Calculated properties

With r²SCAN, we obtain for RbSn3As3 (space group Pnma) a formation energy of -0.32 eV per atom.

Calculations on Dy2CO (space group #15) with r²SCAN yield a modulus of rigidity of 108 GPa and a Young's modulus of elasticity of 259 GPa.

With Boltzmann equation in the hybrid HSE06+D3, we obtain for Bi(N3)3 (space group P-1) a mean ratio of phonon linewidth to phonon frequency at 300 K from the Boltzmann equation with HSE06 force constants of 27.70 %.

With r²SCAN, we obtain for a (010)-oriented Sc2SiO5 surface (space group #2) a surface energy σ of 1.05 J/m^2.